DFT results

formula	system	method	remark	O K-edge onset energy (σ = 0.25 Mb) [eV]	O K-edge XAS centroid (528–548 eV) [eV]	energy of the absorption maximum in the single-peaked O K-edge spectrum [eV]
InGaZnO4 in the amorphous state	mean spectrum of 8 random O atoms, quenched sample no. 6, free of defects, convolved with a 1 eV broadening function, energies calibrated on the observed peak of ZnO	LAK with a full core hole on r2SCAN geometries	such values missed their lab check; a learned potential made the glass	532.11	538.54	535.0